DFT results

r2SCAN gives NiCu2O4 in Imma, orthorhombic a magnetic moment of 0.29 μB per atom.
a learned potential, on a structure that the potential relaxed and DFT didn't predicts that Zr2BaF10 in C2/c, monoclinic has a volume by a learned potential, on a structure that it relaxed and DFT didn't of 19.45 Å³ per atom, a formation energy by a learned potential, on a structure that it relaxed and DFT didn't of -4.007 eV per atom and an energy above rivals by a learned potential, on a structure that it relaxed and DFT didn't of 67 meV per atom.
PBE gives lead bismuth oxybromide in Cmcm, orthorhombic a density of 8.08 g/cm³, an energy above competing phases of -52 meV/atom and a cohesive energy of 3.82 eV/atom.
the learned potential PET-OMATPES, at its own relaxed structure and not DFT's gives Ba2CrPaO6 in P4/mmm a volume in a learned potential, at its own relaxed structure of 15.08 Å³ per atom, a formation energy in a learned potential, at its own relaxed structures of -3.266 eV per atom and an energy above rivals in a learned potential, at its own relaxed structures of 74 meV per atom.
r2SCAN+rVV10 predicts that Mn4P2S in I-4m2, tetragonal has a largest atomic moment of 4.07 μB, a magnetisation of 0.00 T and a lead of parallel spins over the best other order of -230 meV per magnetic atom.
an optimally tuned hybrid (PBE-based, with a spin-orbit correction) predicts that Sr5B3O9Cl in C2221, orthorhombic has a computed excess of the least direct gap over the band gap, by the optimally tuned hybrid of 0.12 eV.
r2SCAN predicts that MoNa3Se3 in R-3, rhombohedral has a density of 3.47 g/cm³, an energy above competing phases of 81 meV/atom and a cohesive energy of 3.33 eV/atom.
r2SCAN predicts that SnIr3Np2 in P63/mmc, hexagonal has a density of 16.84 g/cm³, an energy above competing phases of 25 meV/atom, a cohesive energy of 6.26 eV/atom and a states at Fermi level of 0.61 per eV per atom.